When Fe14CoNi (space group Cmmm) (+2% biaxial strain in the (001) plane) is calculated with SevenNet-0 (machine-learned potential), the volume is 11.9 Å³ per atom. We ran PBEsol on rhombohedral Ge2ZrSnO6 (space group R3m, rhombohedral) (at 3 GPa) and found that its lattice constant a is 5.725 Å, its lattice constant c is 14.39 Å, its density is 5.502 g/cm³, its mean distance to the nearest neighbour is 1.996 Å, its shortest distance from Sn to its first shell of neighbours is 2.005 Å and its longest distance from Sn to its first shell of neighbours is 2.133 Å. We ran mBJ on rhombohedral InBN2 (space group R3m, rhombohedral) and found that its electron effective mass is 0.26 electron masses. We ran PBE on monoclinic Ru2SnSeS2 (space group Pc, monoclinic) (+2% biaxial strain in the (010) plane) and found that its longest distance from Ru to its first shell of neighbours is 2.833 Å and its strain normal to the (010) plane is -1.026 %. We ran PET-OMat-S (machine-learned potential) on Co2NiSi6 (space group I4/mmm) and found that its volume is 12.9 Å³ per atom. We ran r2SCAN+D3(BJ) on BaLaBi2Sb2 (space group Cm) and found that its density of states within about 0.2 eV of the Fermi level is 0.564 states/eV per atom. We ran PBEsol on orthorhombic Ba2TiSnO6 (space group Pmm2, orthorhombic) and found that its lattice constant a is 4.056 Å, its lattice constant b is 8.059 Å, its lattice constant c is 4.111 Å, its density is 6.638 g/cm³ and its mean distance to the nearest neighbour is 2.129 Å. We ran PBEsol on MgZnO2 (space group P4/mmm) (+1.5% biaxial strain in the (001) plane, other dimensions held) and found that its lowest optical phonon at the zone centre (negative if imaginary) is 173.2 cm⁻¹, its mean electronic relative permittivity is 4.364, its long-wavelength refractive index (mean over directions) is 2.089 and its birefringence (extraordinary less ordinary index) is -0.004.